Calculated properties

- BaCaHfTiO6 in I-4: PBEsol+U (remark: doubtful: it includes the strain energy of another functional's geometry) mixing enthalpy with respect to I$\bar{4}$2m BaCaTi$_2$O$_6$ and I$\bar{4}$2m BaCaHf$_2$O$_6$ 2.651 meV per atom